Computed values

Crystal; Symmetry; Method; Lowest ω_opt(Γ) (< 0 if imaginary) [cm⁻¹]
Sr2Pd2In3; C2/m; PET-MAD-S 1.6 (machine-learned potential); 72.10